Formula  Space group  System  Functional  Remark  Result  observed
Co(0001) (clean surface)  -  C atom (in CH3Al; bonded to 3 H and Al) of reacted AlMe2Cl (split into CH3Al (on Co), CH3 (on Co) and Cl (on Co)), θ = 1.19 nm⁻²  r²SCAN ΔSCF on r²SCAN+rVV10 geometries  its lab check passed, but had no case like this; other products may be lower; the hole is probably overscreened in this small cell  BE(C 1s) relative to the Fermi edge with single-line experimental calibration 283.62 eV  -
hexagonal Ru  P6$_{3}$/mmc, No. 194  free-standing (10$\bar{1}$0) slab, 1.88 nm thick,, 16 atomic layers, Ru termination top and bottom, bulk-truncated d$_{12}$ = 0.78 Å  PBEsol on rescaled r²SCAN geometries  functionals differ widely on its moments  largest local magnetic moment on any atom 0.15 μB; minimum local magnetic moment (negative if antiparallel to the largest) 0.00 μB; sum of local magnetic moments per 16-atom cell 0.38 μB  -
the gas-phase dissociation NbF5(AsH3) → NbF4(AsH3) + F  -  -  ωB97M-V//ωB97X-D3(BJ)  not checked against measurements  BDE(0 K) 5.25 eV  -
bare Cu(111) slab  -  reaction thiophene → C4H3S* + H* (by C-H scission), surface cell area 0.88 nm²  r²SCAN+rVV10  this method missed its lab check on barriers  activation barrier relative to the adsorbed state 1.25 eV; transition-state energy relative to the separated reactants 0.41 eV  -
low quartz (O$_{2}$Si)  -  H interstitial defect adjacent to a Si vacancy defect (H$_{\mathrm{i}}$–Vac$_{\mathrm{Si}}$), charge 0, spin 1/2, about C1 symmetry, nucleus: Si with 4 O at 1.61 to 1.62 Å, 3.11 Å from the atom with the most spin  DD-PBE0 on HSE06 geometries  -  Voronoi atomic spin population ρ 0.000 electrons  -
wurtzite AlN  P6$_{3}$mc, No. 186  Si at the Al position adjacent to O at the N position (SiAl–ON), minimum-energy configuration at every charge state  DFT (r2SCAN)  one charge would lose its carrier to a band; not checked against measurements  charge-state transition level (0/-1) referenced to the VBM 4.93 eV; d(E$_{T}$ − E$_{V}$)/dp, 0/-1 level 5 meV/GPa; pressure coefficient of the depth of the (0/-1) charge transition level below the conduction band edge 37 meV/GPa  -
Co(acac)2 adsorbed on Al/Co-terminated CoAl(110)  -  acac: acetylacetonate  detailed balance with unit sticking on r²SCAN+rVV10//rev-vdW-DF2  the same calculation in rev-vdW-DF2 missed its lab check on binding energies; may be bound too weakly, as this method favours another spin; the slab's lower magnetic state isn't used  log10 of the desorption rate constant in s⁻¹ at 200 °C -8.3; log10 of the desorption rate constant in s⁻¹ at 300 °C -3.0; log10 of the desorption rate constant in s⁻¹ at 400 °C 0.7  -
an isolated pair of neutral S and Cl atoms  -  lowest electronic state found, the interaction energy over the bare nuclei's repulsion  scalar-relativistic r²SCAN  not checked against measurements  screening function χ at an internuclear separation of 0.45 Å 0.104; screening function χ at an internuclear separation of 0.5 Å 0.0861; screening function χ at an internuclear separation of 0.6 Å 0.0617; screening function χ at an internuclear separation of 0.7 Å 0.0466; screening function χ at an internuclear separation of 0.8 Å 0.0358; screening function χ at an internuclear separation of 0.9 Å 0.0269  -
polar orthorhombic (Pca21) HfO2 with Sc on 12.5% of the cation sites and F on 6.25% of the anion sites  -  stress-free, one quasi-random Hf28Sc4O60F4 cell, single domain, axis 1 the long one and 3 along the polarization as counted from fluorite  hybrid DFT (HSE06)  not checked against measurements  piezoelectric tensor component e$_{33}$ -1.11 C/m²; piezoelectric tensor component e$_{31}$ -1.78 C/m²; piezoelectric tensor component e$_{32}$ -1.36 C/m²; piezoelectric tensor component e$_{15}$ -0.36 C/m²; piezoelectric tensor component e$_{24}$ 0.41 C/m²  -
cubic CdTe  F$\bar{4}$3m, No. 216  Mg_Cd at the Cd core of the 30° Shockley partial dislocation, Burgers vector 1/6⟨112⟩, line along ⟨110⟩, glide plane (111), core structure: glide set, unreconstructed, one defect per 18.5 Å of line  DFT (r2SCAN)  -  Mg nearest-neighbour distance at the dislocation core (q = 0) 2.77 angstrom; Loewdin partial charge of the magnesium atom at the dislocation core, for overall defect charge 0 1.36 e; distance of the lowest-energy site from the dislocation core centre, charge state 0 4.6 angstrom; excess Voronoi volume, in the undecorated dislocation core, of the lowest-energy site for defect charge 0 -2.0 %  -
monoclinic HfO$_{2}$(001) film on an amorphous SiO$_{2}$ substrate  -  O atom (bonded to 4 Hf at 2.07 to 2.30 Å; 2.1 Å from the defect's centre; 5.2 Å into the monoclinic HfO2 from the interface) at interstitial H (charge -1; 4.5 Å into the monoclinic HfO2 from the interface) in a stack  HSE06 ΔSCF  atoms' shifts narrowly missed their lab check; one small model of the interface  ΔBE (O 1s, same atom, with defect minus without) -0.57 eV  -
β-N$_{4}$Si$_{3}$  -  O interstitial defect adjacent to C at the N position (O$_{\mathrm{i}}$–C$_{\mathrm{N}}$), charge +2, spin 1/2, on the N site with 3 Si at a mean 1.73 Å, about C1 symmetry, nucleus: N with 1 C at 1.46 Å and 3 Si at 1.92 to 1.94 Å, 1.46 Å from the atom with the most spin  r²SCAN on HSE06 geometries  -  e²Qq/h (¹⁴N) 2.17 MHz; Voronoi atomic spin population ρ 0.035 electrons  -
Si-I  -  Cu interstitial defect adjacent to Zn at a substitutional site (Cu$_{\mathrm{i}}$–Zn$_{\mathrm{Si}}$), charge +1, spin 1, about C3v symmetry, nucleus: Si with 4 Si at 2.35 to 2.37 Å, 2.35 Å from the atom with the most spin, mean of 6 alike  r²SCAN on HSE06 geometries  the ground state is unsure; probably depends on the cell's size; the isotropic part lacks core polarization  ²⁹Si a$_{iso}$ -2.13 MHz; A$_{dip}$(²⁹Si) (A∥ = A$_{iso}$ + 2A_dip) -1.58 MHz  -
gas-phase reaction AlH2(NEtMe) → AlH2 + NEtMe  -  -  a collision-limit estimate on r²SCAN-D4//PBE0-D3(BJ)  not checked against measurements  log10 k$_{∞}$ (s⁻¹), upper bound, 200 °C -21.6; log10 k$_{∞}$ (s⁻¹), upper bound, 300 °C -14.6; log10 k$_{∞}$ (s⁻¹), upper bound, 400 °C -9.7  -
wet-etch step in which HF and H$_{3}$O⁺ in water jointly break the Zr-O bond of the ZrO$_{2}$ cluster model ZrF$_{3}$-OZr(OH)$_{3}$  -  extra explicit H2O: 3, etchant: 1 mol/L, preassociated, pathway: metal binds incoming ligand first  LC-ωPBE-D3(BJ)/SMD//B3LYP-D4  this method missed its lab check; the metal has fewer neighbors than in many solids, so may react far more easily than its film; the metal may hold too few waters; ωB97M-V's barriers on metals are below measured ones; forms with a further bridge, which can be much lower, were left out  effective activation Gibbs energy at 25 °C (maximum rise above the lowest preceding minimum, reactants included) 58.0 kJ/mol; log10 of the pseudo-first-order Eyring rate constant per bond in s⁻¹ at 25 °C and 1 mol/L preassociated etchant 2.6  -
θ-Al2O3  C2/m  vacancy of Al next to a vacancy of O, charge +1, spin 1, on the Al site with 4 O at a mean 1.77 Å and the O site with 3 Al at a mean 1.83 Å, about C1 symmetry, nucleus: O with 2 Al at 1.89 to 1.90 Å, with the most spin  hybrid DFT (HSE06)  -  l = 1 component of the spin population in the atom's PAW sphere 0.714 electrons  -
uncovered Rh(111) surface  -  reaction OMe* → O* + CH3* (ligand's decomposition on a metal; following MeOH → OMe* + H), 0.99 nm² supercell  transition-state theory on RPBE//r²SCAN+rVV10  its electronic state is in doubt; r2SCAN+rVV10's magnetism here may be an artefact  log10[k(100 °C)/s⁻¹] -5.5; log10[k(200 °C)/s⁻¹] -1.6; log10[k(300 °C)/s⁻¹] 0.9; log10[k(400 °C)/s⁻¹] 2.8  -
native-oxide Si-H bond rupture by H$_{3}$PO$_{4}$ in aqueous media (Si(OSiH$_{3}$)$_{3}$-H cluster model of the oxide on silicon)  -  plus 3 explicit H2O, etchant conc. 1 M, proceeding associatively  ωB97M-V/SMD//B3LYP-D4  this method missed its lab check; in ωB97M-V/SMD it lies below a neighboring minimum, so is no barrier from that side  relative Gibbs energy of TS1 (Si-O bond forming and H transfer, 25 °C, separated reactants taken as zero) 66.5 kJ/mol  -
the gas-phase protolysis Ni(CH2CHCH2)2 + HCl → Ni(CH2CHCH2)Cl + CH3CHCH2  -  -  ωB97X-D3(BJ)  -  reacting Ni-C bond length in reactant 1 1.97 angstrom; Mayer's bond order for the reacting nickel-carbon bond in the first-listed reactant 1.75; Hirshfeld charge of Ni in the first reactant 0.10 e; second reactant's reacting H–Cl bond length 1.28 angstrom; Mayer bond order of the reacting H-Cl bond in the second reactant 0.99  -
glassy InGaZnO$_{4}$  -  Ga atom (with a share of the trapped electrons; neighbours O at 1.84, 1.87 and 1.88 Å; nearest metal In at 2.63 Å; 5.1 Å from the defect) at interstitial H (charge -1; as a hydroxyl; nearest metals Zn at 2.3 Å, Ga at 2.3 Å, In at 2.6 Å, Ga at 2.7 Å and Ga at 3.2 Å)  LAK ΔSCF on r²SCAN geometries  not checked against measurements; a learned potential made the glass; it may ionize in a larger cell; metals trap two of the electrons, and in HSE06 such forms are almost never as stable as charge +1; includes a lasting rearrangement of the glass; without the cell's charged background, about 0.2 eV higher per unit of positive charge  core-electron binding energy shift ΔCEBE of Ga 2p from the Ga mean in the defect-free film -1.00 eV  -
amorphous phase of In-Ga-Zn-O with 1:3:2 cation stoichiometry  -  Ga atom (neighbours O at 1.81, 1.86 and 1.87 Å; H at 1.69 Å; nearest metal Ga at 2.84 Å; 1.69 Å from the defect) at an O vacancy holding one H (charge 0; as H on metal; the missing O was bonded to 2 Ga and 1 Zn; nearest metals Ga at 1.7 Å, Ga at 1.8 Å, Zn at 2.0 Å, Ga at 3.5 Å and Zn at 3.6 Å)  DFT (r2SCAN)  not checked against measurements; a learned potential made the glass; this method's Ga and In couplings were 30 to 70% too small in two measured radicals; the isotropic part lacks core polarization; this form is never the stable one in HSE06  Fermi contact term of the ⁶⁹Ga nucleus -90.0 MHz; ⁶⁹Ga principal hyperfine coupling (smallest in magnitude) -69.0 MHz; ⁶⁹Ga hyperfine tensor eigenvalue of second-largest magnitude -98.0 MHz; largest-magnitude ⁶⁹Ga A-tensor principal component -104 MHz  -
the reaction SiF3N(CH3)2* → SiF2N(CH3)2* + F* on Si-terminated MnP-type RhSi(011) (axes b < a < c)  -  -  harmonic transition-state theory on rev-vdW-DF2  this method missed its lab check on barriers; the saddle is mainly another motion than the bond's breaking  log10 of the forward rate constant in s⁻¹ at 200 °C 9.8; log10 of the forward rate constant in s⁻¹ at 300 °C 10.2; log10 of the forward rate constant in s⁻¹ at 400 °C 10.5; log10 of the site-normalized backward rate constant in s⁻¹ at unit coverages, 300 °C -1.4; base-10 logarithm of the reactive sticking coefficient at 300 °C -0.8  -
the aqueous cleavage of the Si-Si bond of SiH(SiH3)2-SiH3 (a cluster model of silicon) by HF with H3O⁺  -  3 further explicit waters, etchant at 1 mol/L, its parts already together, associative path  ωB97M-V/C-PCM//B3LYP-D4  this method missed its lab check; the change with temperature is unreliable  log10 of the pseudo-first-order Eyring rate constant per bond in s⁻¹ at 80 °C and 1 mol/L preassociated etchant -14.3  -
the reaction Mo(C6H6)2* → Mo(C6H6)* + C6H6* on Si-terminated tetragonal MoSi2(112)  -  -  optB88-vdW//rev-vdW-DF2  this method puts whole depositions too far uphill  energy of reaction with all species adsorbed separately -3.04 eV  -
cubic Ni  Fm$\bar{3}$m, No. 225  -  DFT-PBEsol  -  E$_{coh}$ 5.46 eV per atom  cohesive energy 102.8 kcal/mol (fcc, heat of sublimation)
cubic BN  -  Mn at the B position (MnB), minimum-energy configuration at every charge state  hybrid DFT (HSE06)  the spin is unsure; not checked against measurements  defect level E(0/-1) − E$_{v}$, hydrostatic strain with ΔV/V₀ = -1.5% 2.958 eV; defect level E(0/-1) − E$_{v}$, hydrostatic strain with ΔV/V₀ = +1.5% 2.846 eV; ε(0/-1) − E$_{VBM}$ at -2% (001) biaxial strain, lowest-energy orientation 3.003 eV; ε(0/-1) − E$_{VBM}$ at +2% (001) biaxial strain, lowest-energy orientation 2.781 eV; (0/-1) charge transition level above the VBM at -1% strain under uniaxial stress along [110], most favorable defect orientation 2.915 eV; (0/-1) charge transition level above the VBM at +1% strain under uniaxial stress along [110], most favorable defect orientation 2.879 eV  -
clean TiN(100) surface  -  C atom (bonded to H, O and 2 C) of intact adsorbed iPrOH, θ = 0.86 nm⁻²  r²SCAN ΔSCF on r²SCAN+rVV10 geometries  not checked against measurements; the hole is probably overscreened in this small cell  core-level C 1s binding-energy shift (relative to C bonded to H, O and 2 C in gaseous iPrOH, after adding the adsorbate-free surface's work function) -1.46 eV; final-state (screening) part of the C 1s shift (relative to C bonded to H, O and 2 C in gaseous iPrOH, after adding the adsorbate-free surface's work function) -2.06 eV  -
tetragonal Hf$_{0.5}$Zr$_{0.5}$O$_{2}$ (P42/nmc)  -  0% biaxial strain relative to the polar phase's (111) plane, lowest-energy orientation for this phase, one Hf$_{16}$Zr$_{16}$O$_{64}$ SQS cell  DFT (r2SCAN)  the same calculation in r2SCAN+rVV10 missed its lab check; functionals disagree widely  tr(ε^S)/3 (static, relative) 77.4; out-of-plane static dielectric constant (constant strain, fourfold axis ~55° from the surface normal) 85.7; smallest principal component of the clamped static dielectric tensor 17.5; intermediate principal static dielectric constant at constant strain 93.1; largest eigenvalue of the static dielectric tensor at fixed strain 121.6  -
an isolated pair of neutral P and Ru atoms  -  lowest electronic state found  scalar-relativistic r²SCAN  -  excitation energy from the lowest to the next electron configuration found at 1.6 Å 0.14 eV; excitation energy from the lowest to the next electron configuration found at 1.8 Å 0.09 eV; excitation energy from the lowest to the next electron configuration found at 2 Å 0.02 eV  -
B2 RuAl  Pm-3m  Cd on Al's site  DFT-PBEsol  not checked against measurements  principal value of the isotropic elastic dipole tensor, P (positive = expansive) 8.0 eV  -
isolated gallium atom on a free-standing hexagonal BN monolayer with a quadruple vacancy, formed by removing one B atom and the three atoms bonded to it  -  -  RPBE on r²SCAN+rVV10 geometries  the same calculation in r2SCAN+rVV10 missed its lab check  binding energy at the most stable site, relative to the free atom (positive = bound) 0.74 eV; energy of the most strongly bound site measured from the adatom state on the pristine sheet -0.81 eV  -
Al$_{3}$O$_{3}$N with an amorphous structure  -  reaction Al-O + H2O → Al-OH + H-O of one molecule with one Al-O bond, one representative scissile bond of 1.79 Å making angles of 89° and 131° at O, first shells: 2 O and 2 N around the attacked Al, 3 Al around the leaving O  transition-state theory on r²SCAN+rVV10  not checked against measurements; a learned potential made the glass; other bonds change too; may be several orders of magnitude too high; the search is unsure in glasses with a metal; includes the molecule's move from another atom, where it may react more easily; rough, as the saddle's unstable mode wasn't resolved; the attacked bond doesn't fully break; no tunnelling or back reaction  base-10 logarithm of the unimolecular rate constant in s⁻¹ for reaction of the pre-reactive complex at 25 °C 2.7  -